PBEsol predicts that the polar Pca2₁ phase of ZrO2 with 6.25 cat.% Al and compensating vacancies on 1.56% of O sites, the Al filling adjacent cation planes perpendicular to b in turn (Zr30Al2O63 periodic cell, no epitaxial constraint, relaxed lattice) has a direction-averaged clamped-strain static permittivity of 28.0, an ε11^S (static, a = long axis) of 21.3, a constant-strain static dielectric constant, b-axis component of 29.5 and a static dielectric constant parallel to the polarization axis c at constant strain of 33.1. optB88-vdW//r2SCAN+rVV10 predicts that the reaction O-H* + TiCl4 → O-TiCl3* + HCl at a full inhibitor layer of butanethiol (bound by BuSH + OH* → C4H9S* + H2O; 2.7 per nm²), less one molecule per cell, on amorphous TiO2 with 4.1 OH per 100 Å² of surface (in-plane cell area 1.46 nm²) (remark: not checked against measurements; a higher saddle may lie on the way; an unconfirmed saddle; one patch of a glass that a learned potential made) has a transition-state energy referenced to the reactants at infinite separation of -0.65 eV, a surface reaction barrier starting from the adsorbed state of 0.80 eV and a shift of the transition-state energy by the inhibitor, inhibited less uninhibited surface, each at its best site of 0.35 eV. r2SCAN+rVV10 gives polar orthorhombic (Pca21) Hf0.5Zr0.5O2 with Te on 3.12% of the cation sites (stress-free, one quasi-random Zr16Hf15TeO64 cell, uniform polarization reversal with oxygen crossing the cation planes, through Pbcm) (remark: this method missed its lab check; real films switch at far lower fields) a forward intrinsic coercive field (maximum-slope estimate from the switching path) of 16.2 MV/cm and a homogeneous-switching coercive field from the path's steepest slope, backward of 16.6 MV/cm. r2SCAN+rVV10 predicts that a slab model of the orthorhombic Pca21 HfO2 (111) surface (free-standing, 5 cation layers) (clean slab at +3% equibiaxial strain, polar axis along [001]) (remark: not checked against measurements) has an avg. O bond length (O CN = 2, negative polar face) of 2.01 Å, an avg. O Bader charge (bound to 2 cations, negative polar face) of -1.27 e, an avg. O bond length (O CN = 3, negative polar face) of 2.17 Å, an avg. O Bader charge (bound to 3 cations, negative polar face) of -1.34 e, an avg. O bond length (O CN = 4, negative polar face) of 2.24 Å and an avg. O Bader charge (bound to 4 cations, negative polar face) of -1.34 e.